Calculated properties

As4 Be1 Mg1 Sn2(100) surface (I-4), film thickness 11.6 Å by PBEsol → ionization potential 4.62 eV
Se1 Sn2 Te1 (Pmc2_1) by PET-MAD-S 1.6 (machine-learned potential) → bulk modulus 21 GPa
Pb2 S1 Sn2 Te3 (P4/mmm) by MS1 → formation energy -0.26 eV/atom
N1 Ti1 Zr1 (C2/m) by r2SCAN → density of states within about 0.2 eV of the Fermi level 0.759 states/eV per atom